First-principles data

self-trapped hole center in the peroxide configuration (q = +2) in amorphous In-Ga-Zn oxide (2:1:2 cation ratio), on atoms within a few Å of an O site at the top of the valence band, originally bonded to In at 2.06 Å, In at 2.08 Å, Zn at 2.09 Å, Zn at 2.20 Å by DD-PBE0 (remark: a learned potential made the glass; not checked against measurements, and a related check on crystals missed; a single hole may be bound too weakly; one site in one model; a lower form of another sort isn't counted) → effective correlation energy U -0.53 eV